DFT results

| Crystal | Space group | Case | Functional | Result |
|---|---|---|---|---|
| CdVO₃ | Pnma | temp. 600 K | r²SCAN+U | median speed (heat carriers along the best direction) 1.9 km/s; median lifetime (heat carriers along the best direction) 1.6 ps |
| SnSiS₃ | P2₁/c | temp. 300 K | r²SCAN+rVV10 | median speed (heat carriers along the best direction) 1.8 km/s; median lifetime (heat carriers along the best direction) 9.3 ps |
| praseodymium oxide iodide | P4/nmm | temp. 300 K | r²SCAN+rVV10 | median speed (heat carriers along the worst direction) 0.70 km/s; median lifetime (heat carriers along the worst direction) 22 ps |
| GaRhS₃ | Pnma | temp. 300 K | r²SCAN | median speed (heat carriers along the best direction) 2.2 km/s; median lifetime (heat carriers along the best direction) 32 ps |
| La2CuP2O | C2/m | at 300 K | r²SCAN | median speed (heat carriers along the best direction) 1.9 km/s; median lifetime (heat carriers along the best direction) 10 ps |
| AgZn₂WO₆ | P1 | temp. 300 K | r²SCAN | median speed (heat carriers along the worst direction) 1.2 km/s; median lifetime (heat carriers along the worst direction) 7.3 ps |
| 1T-platinum disulphide | - | temp. 300 K | r²SCAN+rVV10 | median speed (heat carriers along the best direction) 2.7 km/s; median lifetime (heat carriers along the best direction) 46 ps |
| CaFe2O4-type strontium scandate | - | temp. 600 K | r²SCAN | median speed (heat carriers along the best direction) 2.6 km/s; median lifetime (heat carriers along the best direction) 1.6 ps |
| Sr2Cu3O4Br2 | I4/mmm | at 300 K | r²SCAN | median speed (heat carriers along the best direction) 1.9 km/s; median lifetime (heat carriers along the best direction) 4.7 ps |
| Ba2YInO5 | Cmc21 | at 600 K | r²SCAN | median speed (heat carriers along the worst direction) 1.7 km/s; median lifetime (heat carriers along the worst direction) 4.3 ps |
| TaNiS₅ | Cmcm | temp. 600 K | r²SCAN+rVV10 | median speed (heat carriers along the best direction) 2.5 km/s; median lifetime (heat carriers along the best direction) 5.2 ps |
| CuVF₆ | P-1 | temp. 300 K | r²SCAN | median speed (heat carriers along the worst direction) 1.8 km/s; median lifetime (heat carriers along the worst direction) 3.7 ps |